Within r2SCAN+rVV10, Hg2GeTe4 in I-4 is found to have a density of 7.15 g/cm³, a signed distance to the hull of all other phases (positive above) of -15 meV atom⁻¹ and an E_coh of 2.33 eV per atom.
orthorhombic GaCdAgTe₃ in C222₁, No. 20 was studied in r2SCAN, where its density equals 5.80 g/cm³, its signed distance to the hull of all other phases (positive above) equals 8 meV atom⁻¹ and its E_coh equals 2.67 eV per atom.
monoclinic Sn₂AgSe₃ in C2/m, No. 12 was studied in r2SCAN+rVV10, where its density equals 6.71 g/cm³, its signed distance to the hull of all other phases (positive above) equals 30 meV atom⁻¹, its E_coh equals 3.40 eV per atom and its DOS at the Fermi level equals 0.42 per eV per atom.
CdLu₂S₄ thiospinel was studied in r2SCAN, where its density equals 5.78 g/cm³, its signed distance to the hull of all other phases (positive above) equals -23 meV atom⁻¹ and its E_coh equals 4.97 eV per atom. Experimentally, it has a density of 5.85 g/cm³ (spinel).
cubic Sn₂Er₂O₇ in Fd3̄m, No. 227 was studied in HSE06, where its density equals 8.26 g/cm³ and its signed distance to the hull of all other phases (positive above) equals -41 meV atom⁻¹.
Within r2SCAN+rVV10, tetragonal SrGe₂P₂ in P4₂mc, No. 105 is found to have a density of 4.20 g/cm³, a signed distance to the hull of all other phases (positive above) of 21 meV atom⁻¹ and an E_coh of 4.01 eV per atom.
Within r2SCAN, triclinic Pb₂HgO₆S in P1̄, No. 2 is found to have a density of 7.40 g/cm³, a signed distance to the hull of all other phases (positive above) of -10 meV atom⁻¹ and an E_coh of 3.92 eV per atom.
Within r2SCAN+rVV10, tetragonal AlHg₂CuS₄ in I4̄, No. 82 is found to have a density of 5.99 g/cm³, a signed distance to the hull of all other phases (positive above) of 19 meV atom⁻¹ and an E_coh of 3.28 eV per atom.
Within r2SCAN, hexagonal VTi₃₅ in P6̄m2, No. 187 is found to have a density of 4.62 g/cm³, a signed distance to the hull of all other phases (positive above) of 34 meV atom⁻¹, an E_coh of 4.66 eV per atom and a DOS at the Fermi level of 0.86 per eV per atom.
monoclinic Al₂GaTe₃ in C2/m, No. 12 was studied in r2SCAN, where its density equals 4.27 g/cm³, its signed distance to the hull of all other phases (positive above) equals -1 meV atom⁻¹ and its E_coh equals 3.28 eV per atom.
Within r2SCAN, orthorhombic Ga₂Ag₄La in Cmmm, No. 65 is found to have a density of 8.40 g/cm³, a signed distance to the hull of all other phases (positive above) of 36 meV atom⁻¹, an E_coh of 3.33 eV per atom and a DOS at the Fermi level of 0.45 per eV per atom.
K8Na4Sc2Sb(AsF6)F18 in P4/mmm (no spin) was studied in r2SCAN+U, where its density equals 3.05 g/cm³.
Within r2SCAN, orthorhombic ZnHf in Cmcm, No. 63 is found to have a density of 11.18 g/cm³, a signed distance to the hull of all other phases (positive above) of 26 meV atom⁻¹, an E_coh of 4.14 eV per atom and a DOS at the Fermi level of 0.77 per eV per atom.
Within r2SCAN+rVV10, hexagonal NbCs₃Cl₈ in P6₃mc, No. 186 is found to have a density of 3.32 g/cm³, a signed distance to the hull of all other phases (positive above) of 46 meV atom⁻¹ and an E_coh of 3.61 eV per atom.
Co4Zn2GaGe in R-3m was studied in r2SCAN, where its density equals 9.17 g/cm³, its signed distance to the hull of all other phases (positive above) equals 44 meV atom⁻¹, its E_coh equals 3.63 eV per atom and its DOS at the Fermi level equals 0.31 per eV per atom.
monoclinic Ga₃ScN₄ in Cm, No. 8 was studied in r2SCAN, where its density equals 5.30 g/cm³ and its signed distance to the hull of all other phases (positive above) equals 136 meV atom⁻¹.
Ti8O13 in R-3 was studied in r2SCAN+U, where its density equals 3.88 g/cm³ and its signed distance to the hull of all other phases (positive above) equals 36 meV atom⁻¹.
Within r2SCAN, monoclinic Al₄InAgSe₈ in C2, No. 5 is found to have a density of 4.43 g/cm³, a signed distance to the hull of all other phases (positive above) of 0 meV atom⁻¹ and an E_coh of 3.73 eV per atom.
Within r2SCAN, monoclinic OsTi₁₅Si₁₆ in Cm, No. 8 is found to have a density of 4.82 g/cm³, a signed distance to the hull of all other phases (positive above) of 53 meV atom⁻¹, an E_coh of 5.51 eV per atom and a DOS at the Fermi level of 0.50 per eV per atom.
Within r2SCAN, Mn10Sn3Si3 in P-62m is found to have a density of 6.82 g/cm³, a signed distance to the hull of all other phases (positive above) of 159 meV atom⁻¹, an E_coh of 3.57 eV per atom and a DOS at the Fermi level of 0.44 per eV per atom.
orthorhombic Cr₄Nb₂Si₅ in Ibam, No. 72 (spin polarisation off) was studied in r2SCAN, where its density equals 6.30 g/cm³, its E_coh equals 4.94 eV per atom and its DOS at the Fermi level equals 0.78 per eV per atom.
Sc4ZrO in C2/m was studied in r2SCAN+rVV10, where its density equals 4.04 g/cm³, its signed distance to the hull of all other phases (positive above) equals 74 meV atom⁻¹, its E_coh equals 5.31 eV per atom and its DOS at the Fermi level equals 1.05 per eV per atom.
monoclinic PdMnSb₆ in C2/m, No. 12 was studied in r2SCAN, where its density equals 6.89 g/cm³, its signed distance to the hull of all other phases (positive above) equals 22 meV atom⁻¹, its E_coh equals 2.99 eV per atom and its DOS at the Fermi level equals 0.43 per eV per atom.
tetragonal SnLaO in P4/nmm, No. 129 was studied in r2SCAN+rVV10, where its density equals 6.55 g/cm³, its signed distance to the hull of all other phases (positive above) equals -52 meV atom⁻¹, its E_coh equals 5.92 eV per atom and its DOS at the Fermi level equals 0.20 per eV per atom.
In4As3S in I-42m was studied in r2SCAN+rVV10, where its density equals 5.19 g/cm³, its signed distance to the hull of all other phases (positive above) equals 112 meV atom⁻¹, its E_coh equals 3.19 eV per atom and its DOS at the Fermi level equals 0.25 per eV per atom.
Within r2SCAN, NiTaO4 in P2/c is found to have a density of 8.17 g/cm³, a signed distance to the hull of all other phases (positive above) of 65 meV atom⁻¹ and an E_coh of 6.18 eV per atom.
monoclinic Ca₄DyO₁₀B₃ in Cm, No. 8 was studied in r2SCAN+rVV10, where its density equals 3.89 g/cm³ and its signed distance to the hull of all other phases (positive above) equals 6 meV atom⁻¹.
Within r2SCAN+rVV10, trechmannite (AgAsS₂) is found to have a density of 4.82 g/cm³, a signed distance to the hull of all other phases (positive above) of -15 meV atom⁻¹ and an E_coh of 3.27 eV per atom. In experiments on AgAsS2 (R-3), the density is 4.77 g/cm³ (trechmannite, synthetic, X-ray density).
Within r2SCAN, triclinic ErSbO₄ in P1̄, No. 2 is found to have a density of 7.96 g/cm³ and a signed distance to the hull of all other phases (positive above) of -89 meV atom⁻¹.
B1 ScS was studied in r2SCAN, where its density equals 3.62 g/cm³, its signed distance to the hull of all other phases (positive above) equals 16 meV atom⁻¹, its E_coh equals 5.60 eV per atom and its DOS at the Fermi level equals 0.51 per eV per atom. When it is measured, the density is 3.59 g/cm³ (pycnometry).
cubic Be₂RhNi in Fm3̄m, No. 225 was studied in r2SCAN, where its density equals 7.72 g/cm³, its signed distance to the hull of all other phases (positive above) equals -18 meV atom⁻¹ and its DOS at the Fermi level equals 0.27 per eV per atom.
monoclinic Ta₂Mg₂O₇ in P2₁/c, No. 14 was studied in r2SCAN, where its density equals 6.38 g/cm³, its signed distance to the hull of all other phases (positive above) equals 113 meV atom⁻¹ and its E_coh equals 6.57 eV per atom.